rev-vdW-DF2 run on ScBN2 in P-6m2 finished: density = 3.184 g/cm³, mean distance to the nearest neighbour = 1.854 Å, lattice constant a = 3.210 Å, lattice constant c = 4.895 Å, mean distance from the Sc site to its 3 nearest neighbours = 1.854 Å
DFT-r2SCAN run on AgNi2Al3 in P2/m finished: density = 6.351 g/cm³, mean distance to the nearest neighbour = 2.471 Å, lattice constant a = 4.294 Å, lattice constant b = 2.890 Å, lattice constant c = 6.486 Å, β of the conventional cell = 95.87 °
DFT (LDA) run on Pd2GeSi in Cm finished: density = 8.768 g/cm³, mean distance to the nearest neighbour = 2.433 Å, lattice constant a = 12.14 Å, lattice constant b = 6.983 Å, lattice constant c = 5.604 Å, β of the conventional cell = 90.07 °
DFT-PBE run on CdZn3Te4 in R3m finished: density = 5.449 g/cm³, mean distance to the nearest neighbour = 2.696 Å, lattice constant a = 4.445 Å, lattice constant c = 43.75 Å, mean distance from the Te site to its 4 nearest neighbours = 2.728 Å
DFT-PBE run on B2 AuCd finished: density = 13.20 g/cm³, mean distance to the nearest neighbour = 2.935 Å, lattice constant a = 3.389 Å, mean distance from the Cd site to its 8 nearest neighbours = 2.935 Å; vs observed: a = 3.323 Å (β1 (B2), stable above 60-80 °C); AuCd (trigonal, P31m): density = 14.02 g/cm³ (298 K, X-ray density, X-ray diffraction)
DFT-PBEsol run on chalcopyrite CuGaSe2 in I-42d finished: density = 5.568 g/cm³, mean distance to the nearest neighbour = 2.402 Å, lattice constant a = 5.590 Å, lattice constant c = 11.12 Å, mean distance from the Se site to its 4 nearest neighbours = 2.416 Å; vs observed: density = 5.57 g/cm³ (chalcopyrite, X-ray density, X-ray diffraction), a = 5.618, c = 11.01 Å (chalcopyrite, 298 K)
rev-vdW-DF2 run on Zr2SSeTe2 in P3m1 finished: density = 5.641 g/cm³, mean distance to the nearest neighbour = 2.720 Å, lattice constant a = 3.817 Å, lattice constant c = 12.80 Å, mean distance from the Zr site to its 6 nearest neighbours = 2.770 Å
DFT-PBE run on Ga4N3Bi in P-4m2 finished: density = 6.829 g/cm³, mean distance to the nearest neighbour = 2.130 Å, lattice constant a = 3.223 Å, lattice constant c = 12.40 Å, mean distance from the N site to its 4 nearest neighbours = 1.981 Å
DFT-r2SCAN run on GaAlN2 in R3m, R3m ordering, 12% unlike pairs finished: density = 4.749 g/cm³, mean distance to the nearest neighbour = 1.909 Å, lattice constant a = 3.135 Å, lattice constant c = 61.48 Å
DFT-PBEsol run on B2Al4NAs5 in P3m1 finished: density = 3.906 g/cm³, mean distance to the nearest neighbour = 2.171 Å, lattice constant a = 3.709 Å, lattice constant c = 18.49 Å, mean distance from the B site to its 4 nearest neighbours = 2.173 Å
DFT-PBEsol run on NiCu3 in P4/mmm finished: density = 9.322 g/cm³, mean distance to the nearest neighbour = 2.486 Å, lattice constant a = 2.506 Å, lattice constant c = 7.071 Å, mean distance from the Ni site to its 12 nearest neighbours = 2.488 Å
DFT-PBEsol run on triiron tetraselenide in C2/m, ↑↓↑↓ spin stacking of (010) planes finished: density = 7.664 g/cm³, mean distance to the nearest neighbour = 2.346 Å; vs observed: Fe3Se4 (monoclinic, pseudo NiAs type, C2/m): density = 6.52 g/cm³ (powder, 293 K, X-ray density from cell, neutron diffraction)